Compound & Space group & Case & Theory & Remark & Result & experiment \\
\hline
B$_4$Mo$_4$Rh & #38 & - & r²SCAN & - & D$_{calc}$ 9.10 g/cc; E$_{hull}$ (compound itself excluded from the hull) 21 meV per atom; cohesive energy E$_c$ 6.33 eV/atom; total DOS at the Fermi energy 0.46 per eV per atom & - \\
O$_5$ScYZr & #14 & - & r²SCAN & - & mean atomic volume 12.6 Å³ per atom & - \\
Ge$_2$MgMn$_3$ & #99 & - & r²SCAN & the magnetic order is undecided & net spin moment 0.81 μB per atom & - \\
BiGaO$_3$ & #8 & - & r²SCAN & - & calculated bandgap 2.67 eV & - \\
CaNa$_7$Te$_{16}$Ti$_8$ & #164 & double counting: fixed, bands: r2scan, kelvin: 600 & r²SCAN+DMFT at 600 K with a fixed double counting & - & magnetic-ion contribution to the states at the poorer edge of the DMFT gap (0 if there is no gap or a wide band sets it) 0.00 % & - \\
Al3O3N & R-3m & - & r²SCAN & - & modulus of rigidity (G) 150 GPa; Young's modulus 370 GPa & Al3O3N (spinel, Fd-3m): Young's modulus = 330 GPa (298 K) \\
La$_3$O$_6$Ti & #36 & - & a test of r²SCAN+U's magnetic order (no splitting calculated) & not an altermagnet & average altermagnetic spin splitting (HSE06) 0.000 eV & - \\
Al$_2$C$_3$N$_6$ & #167 & (01$\bar{1}$2)-oriented surface & r²SCAN & - & surface energy γ 0.54 J/m2 & - \\
CaFeCuAs2 & I-4m2 & - & r²SCAN & - & mean atomic volume 18.5 Å³ per atom & - \\
NiSc$_2$Se$_5$ & #8 & - & r²SCAN+rVV10 & - & D$_{calc}$ 5.25 g/cc; E$_{hull}$ (compound itself excluded from the hull) 65 meV per atom; cohesive energy E$_c$ 4.66 eV/atom; total DOS at the Fermi energy 0.25 per eV per atom & - \\
Fr$_5$InTe$_4$ & #5 & - & r²SCAN+rVV10 & - & ΔH$_f$ -1.09 eV/atom & - \\
AlLi$_3$Mg$_3$P$_4$ & #216 & - & r²SCANh & - & calculated bandgap 2.45 eV & - \\
MnZn2 & Fd-3m & (100) surface & r²SCAN & - & surface energy γ 1.47 J/m2 & - \\
Cr$_2$Pd$_2$Pt & #139 & - & r²SCAN & - & bulk modulus 172 GPa & - \\
arsenic(V) fluoride (AsF$_5$) & #194 & - & r²SCAN+rVV10 & - & modulus of rigidity (G) 6 GPa; Young's modulus 16 GPa & - \\
orthorhombic AlSiNSeF$_{2}$ & No. 63 & - & r²SCAN+rVV10 & - & ΔH$_f$ -2.01 eV/atom & - \\